crystal & space group & case & theory & remark & substitution energy [eV] \\
\hline
Zr4RuAlC2 & P-6m2 & Ge substituting for C, 1 in 8 & r²SCAN+SOC & - & 2.99 \\
V$_7$Pt & I4/mmm & substitutional Nb impurity at the vanadium site (next to 4 Pt and 10 V), 1 in 28 & PET-OMat-S (machine-learned potential) & - & 0.15 \\
NbWSe$_3$Te & P3m1 & substitutional As impurity at the Te site (site 2 of 2), 1 in 6 & optB88-vdW & doubtful: it includes the strain energy of another functional's geometry & 0.61 \\
InAl$_5$As$_2$Sb$_4$ & P3m1 & substitutional Sn impurity at the Sb site (site 3 of 4), 1 in 12 & r²SCAN+SOC & doubtful: it includes the strain energy of another functional's geometry & 1.20 \\